formula, system, theory, Si-Si distance at the transition state (a bond that the reaction forms) [Å], C-Si distance at the transition state (a bond that the reaction forms) [Å], Si-C distance at the transition state (a bond that the reaction breaks) [Å], lower bound on the transition state's imaginary frequency [cm-1]
Si(110) surface with all other surface sites capped by H, "reaction SiH3CH3(g) → SiH3* + CH3* (dissociative adsorption) at two bonded surface atoms (bare Si and bare Si), 1.25 nm² slab cell", r2SCAN+rVV10, 2.78, 2.09, 2.14, 415